formula & space group & method & result \\
\hline
HfRhIn & P-62m & DFT-r2SCAN & Hf 5d partial density of states at the Fermi level per eV per Hf atom 0.53; Rh 4d partial density of states at the Fermi level per eV per Rh atom 0.41; In 5s partial density of states at the Fermi level per eV per In atom 0.017; In 5p partial density of states at the Fermi level per eV per In atom 0.33 \\
K3Li2F6 & Fmmm & DFT-r2SCAN & F 2p partial density of states at the Fermi level per eV per F atom 0.55 \\